Task: estimate the MACE-MPA-0+D3(BJ) (machine-learned potential) result for Li$_2$PtBr$_6$ in P-31m.
Answer: compression modulus 14 GPa

Task: estimate the r²SCAN result for the (001) surface of Ta5Ru6Pt in Immm (19.0 Å film).
Answer: E$_{vac}$ − E$_F$ 4.71 eV